Simulation summary

Zr5Zn (P-62m); DFT-r2SCAN (remark: without LO-TO splitting); top optical phonon 198 cm⁻¹
ordered Na0.5Li0.5TaS2 (P-3m1); DFT-HSE06; calculated band gap 1.1 eV
D022 HfAl3 (I4/mmm); DFT-HSE06; lowest optical phonon at the zone centre (negative if imaginary) 133.4 cm⁻¹
B2NP (P-4m2), +1.6% biaxial strain parallel to (001); DFT-PBEsol (remark: doubtful: the gap is so narrow that the bands may be inverted); mean electron mass 0.25 electron masses
Sc2MnRu2Sn (P-3m1); DFT-PBEsol; elastic constant C13 95.00 GPa; elastic constant C33 238.0 GPa; elastic constant C44 70.08 GPa; largest spin moment on one atom 3.010 μB; Poisson's ratio (Hill average) 0.290; longitudinal speed of sound in a polycrystal 5.499 km/s
ZnSiN2 (R3m); DD-r2SCANH; calculated band gap 2.4 eV
C40 CrSi2 (P6_222), +3% [11-20] uniaxial strain; DD-r2SCANH; calculated smallest direct gap 0.951 eV [observed: unstrained CrSi2 (P6222): smallest direct gap = 0.67 eV (optical absorption)]
BeZnGe2As4 (I-42m); DFT-r2SCAN; lowest optical phonon at the zone centre (negative if imaginary) 87.39 cm⁻¹
Ba2H2O2ClBr (P3m1), on the lattice of Sr2H2O2ClBr; DFT-HSE06; lowest optical phonon at the zone centre (negative if imaginary) 36.75 cm⁻¹
BaGaSb (P3m1); PET-OMAD-S (machine-learned potential) (remark: without LO-TO splitting); top optical phonon 161 cm⁻¹
Mg3TaPd4 (P4/mmm); DFT-HSE06; energy of formation -0.7 eV per atom
Al4SbAs3 (P21); DFT-PBEsol; volume 22 Å³ per atom
MgS (F-43m); DFT-PBEsol; calculated smallest direct gap 3.325 eV
Au6Sb3Te2Se (Cm); DFT-r2SCAN (remark: without LO-TO splitting); top optical phonon 146 cm⁻¹
MnCo3Ga4 (P4/mmm); PBEsol+SOC; density of states within about 0.2 eV of the Fermi level 0.540 states/eV per atom; largest spin moment on one atom 2.634 μB; largest orbital moment on one atom, in size 0.025 μB
LiGeNO (R3m); RPA@r2SCAN; energy of formation -1.3 eV per atom
stannite Cu2ZnGeS4; DFT-r2SCAN; energy of formation -0.6 eV per atom
TaWSSe3 (P3m1); r2SCAN+D3(BJ); lowest optical phonon at the zone centre (negative if imaginary) 20.78 cm⁻¹
RbBrF2 (P6_3/mmc), -1% biaxial strain parallel to (0001); SevenNet-0 (machine-learned potential) (remark: without LO-TO splitting); top optical phonon 429 cm⁻¹
In2Ga3BN6 (Pmm2); DFT-PBEsol; hole mass (harmonic mean over directions) 0.315 m_e
ordered NbTiGe0.5Si0.5 (P4mm); vdW-DF-cx; volume 16 Å³ per atom
MoAlO4 (Cmmm); DFT-PBEsol; longitudinal speed of sound in a polycrystal 9.021 km/s; transverse speed of sound in a polycrystal 5.128 km/s; elastic Debye temperature 792.0 K
Ti6Nb4CoPd (I4/mmm), +1.5% biaxial strain parallel to (110); DFT-HSE06; density of states within about 0.4 eV of the Fermi level 0.987 states/eV per atom; mean in-plane stress, positive in tension -0.233 GPa
Sc4HfZrN4 (C2/m); DFT-PBEsol; longitudinal speed of sound in a polycrystal 7.149 km/s; transverse speed of sound in a polycrystal 4.243 km/s; elastic Debye temperature 584.0 K